First-principles data

| Compound | Space group | Method | Result |
|---|---|---|---|
| BaAl4As2O12 | I4/m | hybrid DFT (HSE06) | high-frequency dielectric constant 3.25; refraction index 1.80; optical birefringence 0.027; below-gap reflectance 0.082; electronic part of the polarisability (α_el) 20.2 Å³ per formula unit |
| Ba2Mn2Sb2O | P63/mmc | r2SCAN+rVV10 and PBEsol+U | high-frequency dielectric constant 10.1; ionic permittivity 6.20; refraction index 3.18; optical birefringence 0.442; below-gap reflectance 0.272; electronic part of the polarisability (α_el) 34.1 Å³ per formula unit |
| LaCoF5 | C2/c | r2SCAN+U and HSE06 | high-frequency dielectric constant 2.19; ionic permittivity 5.41; refraction index 1.48; optical birefringence 0.024; below-gap reflectance 0.037; electronic part of the polarisability (α_el) 7.77 Å³ per formula unit |
| TlCu3S2 | C2/m | hybrid DFT (HSE06) | high-frequency dielectric constant 9.18; refraction index 3.03; optical birefringence 0.103; below-gap reflectance 0.254; electronic part of the polarisability (α_el) 18.8 Å³ per formula unit |